Simulation summary

At the DFT-r2SCAN level, an O atom (bonded to 3 Ga; 2.76 Å from the defect) at an O vacancy with one H 2.3 Å away (charge -1; as H on metal; the missing O was bonded to 1 In and 2 Ga; the metals nearest to the vacant site are Ga at 1.5 Å, Zn at 1.6 Å, Zn at 2.3 Å, Ga at 2.5 Å and Ga at 3.0 Å) in a-InGaZnO$_4$ (remark: such values missed their lab check; a learned potential made the glass; metals trap two of the electrons, and in HSE06 such forms are almost never as stable as charge +1) shows a ¹⁷O quadrupolar coupling constant C_Q of 4.99 MHz and an asymmetry η$_Q$ of the quadrupole coupling tensor of 0.28. According to r2SCAN+rVV10 on rescaled rev-vdW-DF2 geometries, indiffusion of atomic fluorine at the silicon/titanium-terminated Ti$_5$Si$_3$(0001) surface (the most weakly bound atom of an adsorbed layer of 4.2 F atoms/nm² (2 per cell), with the others left on the surface, from its most stable site up to 2.15 Å deep to that 2.15 to 4.3 Å deep) (remark: not checked against measurements; the slab may have a lower magnetic state; run without spin, though it may be magnetic) has an E$_a$ (overall, without ZPE) of 1.79 eV.